A neutral S vacancy (3-fold site) in In5S8 (space group I-4m2) (26-atom cell, S-rich) was studied in PET-OMAD-S (machine-learned potential), where its defect formation energy equals -0.9 eV.

A neutral Hf vacancy defect in GaHf₂Pt₉ (space group #123) (24-atom supercell, elemental reference states) was studied in HSE06 hybrid DFT (remark: doubtful: it includes the strain energy of another functional's geometry), where its defect formation energy equals 6.3 eV.

Within MACE-MPA-0 (machine-learned potential), a neutral Cd vacancy defect in BeCdSe₂ (space group #115) (32-atom supercell, elemental reference states) is found to have a defect formation energy of 1.4 eV.

A neutral Ti vacancy defect in CuMoTi₂ (space group #225) (32-atom supercell, elemental reference states) was studied in r2SCAN+D3(BJ), where its defect formation energy equals 3.3 eV.

Within HSE06 hybrid DFT, a neutral O vacancy defect (site 1 of 3) in Al₂Gd₂O₇Sr (space group #139) (48-atom supercell, elemental reference states) (remark: doubtful: it includes the strain energy of another functional's geometry) is found to have a defect formation energy of 7.5 eV.

Neutral antisite Cr on the vanadium sublattice (8-fold site) in CrFe₃V₄ (space group #123) (32-atom supercell, elemental reference states) was studied in r2SCAN meta-GGA (remark: doubtful), where its defect formation energy equals 0.6 eV.

Within r2SCAN meta-GGA, a neutral S interstitial in Cs₂Ni₃S₄ (space group #69) (36-atom supercell, elemental reference states) is found to have a defect formation energy of 0.5 eV.

Within r2SCAN meta-GGA, a neutral B interstitial in Mg₃BN₃ (magnesium boron nitride) (space group #123) (56-atom supercell, elemental reference states) is found to have a defect formation energy of 2.1 eV.